Computed values

VLaO3 (#221) by TPSS (remark: not the ground state; doubtful) => near-EF spin polarization 88.40 %, maximum atom-resolved spin moment 1.653 μ_B; vs measured: VLaO3 (distorted perovskite): ordered moment = 1.3 μB (for V, 4.2 K, neutron diffraction)
MgCoTi4O8 (F-43m) by GGA-PBEsol => near-EF spin polarization -32.42 %
CuBa2TeO6 (#139) by GGA-PBEsol (remark: doubtful) => near-EF spin polarization -60.20 %
GdRu2Ge2 (I4/mmm) by r²SCAN (remark: doubtful) => near-EF spin polarization -4.65 %
NiPtFe2 (#160) by GGA-PBEsol (remark: doubtful) => near-EF spin polarization -65.43 %
CeLaH6 (#166), -3.6% biaxial strain in the (11-20) plane, other dimensions held by GGA-PBEsol => near-EF spin polarization 95.67 %, maximum atom-resolved spin moment 0.867 μ_B, elastic strain energy 18.53 meV atom⁻¹, half-trace of the in-plane stress tensor (compression negative) -8.296 GPa
TaVS2Se2, sheet, on the lattice of TaNbS2Se2 by GGA-PBEsol => near-EF spin polarization 17.09 %, maximum atom-resolved spin moment 1.020 μ_B
SbVSe4, two-dimensional crystal by GGA-PBEsol (remark: doubtful) => near-EF spin polarization 35.52 %
SnVSe4, two-dimensional crystal, -1% uniaxial strain in its plane, at right angles to a shortest lattice vector by r²SCAN (remark: doubtful) => near-EF spin polarization 64.59 %, maximum atom-resolved spin moment 1.289 μ_B
Cr4MgS8 (#160), +1.5% uniaxial strain along [11-20] by LDA => near-EF spin polarization 88.29 %, maximum atom-resolved spin moment 3.076 μ_B
CoSrOS (#47) by GGA-PBE (remark: doubtful) => near-EF spin polarization -76.83 %, maximum atom-resolved spin moment 1.858 μ_B
HfNb2VO8 (Cmmm), +1.6% uniaxial strain along [001] by GGA-PBEsol => near-EF spin polarization 65.45 %, maximum atom-resolved spin moment 1.494 μ_B, elastic strain energy 2.383 meV atom⁻¹, stress along the uniaxial loading direction (positive for tension) 4.255 GPa
Co9Rh2Ir (#189), +0.75% biaxial strain in the (0001) plane by LDA => near-EF spin polarization -19.17 %, maximum atom-resolved spin moment 1.697 μ_B
RuZrSr2O6 (#38), at 2 GPa by r²SCAN => near-EF spin polarization -85.28 %
CrMg2B6 (#191) by GGA-PBEsol => near-EF spin polarization 46.52 %, maximum atom-resolved spin moment 1.190 μ_B
Ir6TiBaSi4 (#191) by GGA-PBEsol => near-EF spin polarization 30.52 %
SrCaRu2O6 (P4/mmm), at 4 GPa by revPBE => near-EF spin polarization 4.34 %
Nd2SbO2 (#139), +2% biaxial strain in the (110) plane by GGA-PBE => near-EF spin polarization 91.41 %, maximum atom-resolved spin moment 2.915 μ_B
V2Hf3N5 (#166), +3% uniaxial strain along [0001], other dimensions held by GGA-PBE => near-EF spin polarization 23.26 %, stress along the uniaxial loading direction (positive for tension) 11.66 GPa
Ni9LaMg2 (#166) by optB88-vdW (remark: doubtful) => near-EF spin polarization -16.23 %
Cu3PrC2 (#191) by LDA => near-EF spin polarization 73.06 %, maximum atom-resolved spin moment 2.062 μ_B
CuCoNb (#74) by r²SCAN => near-EF spin polarization 0.65 %, maximum atom-resolved spin moment 1.695 μ_B
ordered Ni3Ga0.5Al0.5 (#123) by AM05 => near-EF spin polarization -29.60 %, maximum atom-resolved spin moment 0.217 μ_B
RuTiBa2O6 (#225), started as I4/m by GGA-PBE (remark: doubtful) => near-EF spin polarization -99.92 %, maximum atom-resolved spin moment 1.351 μ_B